Computed values

compound & space group & method & remark & magnetization M [μ_B/atom] \\
\hline
InAsTe₃ & No. 12 & HSE06 & - & 0.0 \\
Sn₃Se₄ & No. 166 & r2SCAN+rVV10 & - & 0.0 \\
Rb2PtSb & Cmcm & r2SCAN+rVV10 & the magnetic order is undecided & 0.1 \\
NdS₂ (neodymium disulfide) & No. 14 & r2SCAN+rVV10 & 4f moments left out & 0.0 \\
Y₆IrSe₅ & No. 12 & r2SCAN & - & 0.0 \\
CuHgSeI & No. 55 & r2SCAN+rVV10 & - & 0.0 \\
Lu₃S₄ & No. 139 & r2SCAN & - & 0.0 \\
In₄Sb₂S₉ & No. 165 & HSE06 & - & 0.0 \\
antifluorite Mg2Sn & Fm-3m & r2SCAN & - & 0.0 \\
PrPt₈P₂ & No. 12 & r2SCAN & 4f moments left out & 0.0 \\
spinel MnRh₂O₄ & - & r2SCAN+U & - & 0.0 \\
Ba₂ZnF₆ & No. 64 & r2SCAN & - & 0.0 \\
Zr₂CuSb₃ & No. 11 & r2SCAN+rVV10 & - & 0.0 \\
MgNi5B2 & Immm & r2SCAN & - & 0.0 \\
rock salt cadmium(II) sulfide & - & HSE06+D3 & - & 0.0 \\
YCr(BO₃)₂ & No. 148 & r2SCAN & the magnetic order is undecided & 0.0 \\
FeCo₅Ga₄ & No. 166 & r2SCAN & - & 0.0 \\
KTaWO6 & Ima2 & r2SCAN & - & 0.0 \\
Cr₂Ru & No. 227 & r2SCAN & the magnetic order is undecided & 0.0 \\
PrNdSb₄ & No. 12 & rev-vdW-DF2 & 4f moments left out & 0.0 \\
Ce2CoSi2 & C2/m & r2SCAN & the magnetic order is undecided & 0.2 \\
Sr₂Ir₃Ga₉ & No. 15 & r2SCAN & - & 0.0 \\
Y₅Co₅Ga & No. 63 & r2SCAN+rVV10 & - & 0.0 \\
MgV3O9 & C2/c & r2SCAN+U & - & 0.1 \\
Nb3AlC2 & P63/mmc & PBEsol & - & 0.0 \\
La₅AgSe₈ & No. 82 & r2SCAN+rVV10 & - & 0.0 \\
MgMoF₆ & No. 148 & r2SCAN+U & the magnetic order is undecided & 0.2 \\
Ta₃WB₄ & No. 38 & r2SCAN & - & 0.0 \\
ScGaO₃ & No. 12 & r2SCAN0 & - & 0.0 \\
CdSiAsP & No. 9 & r2SCAN & - & 0.0 \\
Cs2WO4 & Pnma & HSE06 & - & 0.0 \\
VOCl (vanadium oxymonochloride) & No. 59 & r2SCAN+U+rVV10 & - & 0.0 \\